1. cadmium tin arsenide (110) with a cubic copper(I) iodide (110) overlayer: r²SCAN+rVV10 with HSE06 band edges (remark: not checked against measurements) valence offset (film less substrate) -0.33 eV, conduction offset (film less substrate) 2.03 eV